Computed values

Q: What does r2SCAN+D3(BJ) give for a neutral In-on-Se antisite (site 4 of 4) in In3Se2S (space group P3m1) (48-atom cell, from the pure elements) (remark: doubtful)?
A: The E_f is 3.07 eV.

Q: What does DFT-r2SCAN give for a (101̄1) surface slab of silicon(IV) oxide (thickness of about 14 Å, with substitution of the outermost O by Se)?
A: The calculated minimum direct band gap is 1.723 eV.

Task: estimate the DFT (LDA) result for the (100) surface plane of Ag3 Cu4 (space group I4/mmm) (5.7 Å thin film).
Answer: DOS near E_F (about ±0.2 eV) 0.299 states/eV per atom

Task: estimate the DFT-PBEsol result for Co1 Fe4 Ga1 (space group P4/mmm).
Answer: c13 175.0 GPa, c33 266.4 GPa, c44 125.2 GPa, maximum site-projected spin moment 2.590 μ_B, Poisson's ratio (Voigt–Reuss–Hill average) 0.317 and longitudinal wave velocity of the polycrystalline aggregate 5.799 km s⁻¹

Q: What does DFT-HSE06 give for the (110) surface plane of Au3 Cu2 Ge1 (space group P4/mmm) (6.6 Å thin film) (remark: doubtful)?
A: The E_vac − E_F is 4.92 eV.

Q: What does DFT-PBEsol give for the (001) surface plane of nickel diantimonide (space group Pa3̄) (12.4 Å thin film)?
A: The E_vac − E_F is 3.99 eV.

Task: estimate the DFT-PBEsol result for Cd1 Hg2 O6 Se1 (space group P1̄).
Answer: E_f -0.72 eV/atom

Task: estimate the DFT-r2SCAN result for a neutral hafnium monovacancy (15-fold site) in Co1 Hf3 (space group Cmcm) (cobalt-rich, 24 atoms/cell).
Answer: E_f 2.92 eV

Task: estimate the r2SCAN+SOC result for Pt1 Rh3 Y4 (space group P4/mmm).
Answer: DOS near E_F (about ±0.4 eV) 0.467 states/eV per atom

Task: estimate the r2SCAN+rVV10 result for Na substituting for Li in RbLiZnO2 (space group I-4m2) (1 in 5) (remark: doubtful: it includes the strain energy of another functional's geometry).
Answer: substitutional energy 1.65 eV

Task: estimate the DFT-PBEsol result for the (010) surface of Cd3Zn2Te5 (space group Cm) (6.7 Å film).
Answer: EA 3.66 eV

Q: What does r2SCAN+D3(BJ)-ATM give for La4IrSe2S (space group P2/m)?
A: The DOS near E_F (about ±0.4 eV) is 0.648 states/eV per atom.

Task: estimate the MS0 result for VTa4NbC6 (space group P3m1).
Answer: DOS near E_F (about ±0.4 eV) 0.343 states/eV per atom

Q: What does RS-DDH give for a palladium substitutional on tellurium in alpha-tellurium(IV) oxide (space group P4₁2₁2) (1 out of 8) (remark: doubtful)?
A: The calculated widest DOS gap near the Fermi level E_F is 2.070 eV.
Experimentally, undoped TeO2 (P41212) has an optical gap of 3.5 eV.

Q: What does DFT-PBEsol give for a bismuth substitutional on tellurium (site 4 of 4) in Hg1 S4 Te4 Zn7 (space group P3m1) (1 out of 12)?
A: The calculated E_LUMO − E_HOMO is 0.000 eV.

Task: estimate the PBEsol+DMFT result for Fe11 Ir4 Mn1 (space group Pm3̄m).
Answer: maximum PM-phase persistent d-shell moment 3.308 μ_B and maximum equal-time d-shell moment 3.544 μ_B

Task: estimate the BEEF-vdW result for the (110) surface of Nb3Rh (space group Fm-3m) (9.0 Å film) (remark: doubtful: it includes the strain energy of another functional's geometry).
Answer: surface formation energy 2.30 J m-2

Task: estimate the vdW-DF2 result for a neutral gold-on-copper antisite defect in Au1 Cu1 In4 (space group P4/mmm) (supercell of 24 atoms).
Answer: DOS near E_F (about ±0.4 eV) 0.328 states/eV per atom

Task: estimate the DFT-r2SCAN result for Zr5BN4 (space group I4/m).
Answer: volume per atom 12.6 A^3/atom

Q: What does r2SCAN+D3(BJ) give for a neutral C vacancy (site 3 of 5) in MgC5P2H16O9Cl2 (space group P-1) (70-atom cell)?
A: The maximum host-atom displacement is 1.738 angstrom.

Task: estimate the DFT (LDA) result for Ba1 O6 Pt1 Te1 (space group P312).
Answer: calculated band gap E_g 2.15 eV

Task: estimate the DFT-PBEsol result for the (10-10) surface of SrNiCu2Ga4 (space group R-3m) (4.7 Å film) (remark: doubtful).
Answer: DOS near E_F (about ±0.2 eV) 0.390 states/eV per atom

Q: What does DFT-PBEsol give for a neutral iridium-on-indium antisite defect in In1 Ir1 O4 (space group I4₁md) (supercell of 24 atoms)?
A: The DOS near E_F (about ±0.4 eV) is 0.525 states/eV per atom.

Task: estimate the DFT-PBEsol result for Al12Co2Ni (space group C2/m).
Answer: DOS near E_F (about ±0.4 eV) 0.387 states/eV per atom